Simulation summary

MACE-MPA-0 (machine-learned potential) run on rhombohedral In2Sc2TeSe3 (R3m, no. 160) finished: shear modulus (VRH average) = 17.00 GPa, Hill-averaged Young's modulus = 42.98 GPa, stiffness matrix element C11 = 62.69 GPa, stiffness matrix element C12 = 16.99 GPa, stiffness matrix element C13 = 15.70 GPa, stiffness matrix element C33 = 52.40 GPa
hybrid DFT (HSE06) run on NaSnF2Cl (P21/m), neutral Cl vacancy, 30-atom cell, from the pure elements finished: defect formation energy = 3.2 eV
hybrid DFT (HSE06) run on cubic Sc2Rh6B (scandium rhodium boride) (Fm-3m, no. 225) finished: density of states within about 0.2 eV of the Fermi energy = 0.475 states/eV per atom
DFT (PBEsol) run on Sc4Li3AgSe8 (I-4) finished: hole conductivity effective mass (directional harmonic mean) = 1.298 m_e, ΔH_mix relative to ScAgSe2 (P-421m) and ScLiSe2 (P-421m) = 1.571 meV atom⁻¹
hybrid DFT (HSE06) run on Pt3SnS2Se6, neutral selenium vacancy (V_Se) (site 2 of 6) in a sheet, 36-atom cell finished: distance between the outermost atomic planes = 3.109 Å, average outward displacement of the defect's nearest neighbors = -0.015 Å, max. displacement of host atoms = 0.119 Å
r2SCAN+SOC run on monoclinic Ba-Mg-In compound Ba2Mg6In (C2/m, no. 12) finished: density of states within about 0.4 eV of the Fermi energy = 0.572 states/eV per atom
MS-B86bl run on orthorhombic Pd-In compound Pd2In (010) surface (Pnma, no. 62), 8.4 Å film finished: density of states within about 0.2 eV of the Fermi energy = 0.438 states/eV per atom
DFT (r2SCAN) run on tetragonal Ba-Pd-Sn compound BaPdSn3 (100) surface (I4mm, no. 107), 9.8 Å film finished: work function φ = 3.8 eV
AM05 run on VAu6Cu (Pmmm), neutral V-on-Cu antisite, 32-atom cell, from the pure elements (remark: doubtful: it includes the strain energy of another functional's geometry) finished: defect formation energy = 0.6 eV
PET-MAD-S 1.6 (machine-learned potential) run on cubic Y-Au-Cu-In compound YAuCuIn (F-43m, no. 216) finished: lowest optical phonon frequency at Γ (imaginary shown as negative) = 82.18 cm^-1
r2SCAN+SOC run on monoclinic Sc8As3Se4 (C2/m, no. 12), substitutional tin impurity at the arsenic site (Sn_As) (site 2 of 2), 1 in 6 finished: density of states within about 0.4 eV of the Fermi energy = 0.463 states/eV per atom
DFT (PBEsol) run on triclinic Sr-Ca-Zn compound Sr2Ca3Zn2 (P-1, no. 2), neutral strontium antisite on the calcium site (Sr_Ca) (3-fold site), 35-atom cell, from the pure elements finished: defect formation energy = 0.1 eV
HSEsol run on tetragonal Ca-Zn-Ga compound CaZnGa3 (100) surface (I4mm, no. 107), 6.2 Å film finished: work function φ = 4.1 eV
MACE-MPA-0 (machine-learned potential) run on SnGeSi6 (Pmm2), neutral Sn vacancy, 32-atom cell, from the pure elements finished: defect formation energy = 1.8 eV
r2SCAN+D4 run on trigonal AlIn5As4Sb2 (P3m1, no. 156), neutral indium vacancy (V_In) (site 2 of 5), 36-atom cell, from the pure elements (remark: doubtful: it includes the strain energy of another functional's geometry) finished: defect formation energy = 3.8 eV
r2SCAN+rVV10 run on trigonal VCo2NiSi5 (vanadium cobalt nickel silicide) (P3m1, no. 156) finished: density of states within about 0.2 eV of the Fermi energy = 0.227 states/eV per atom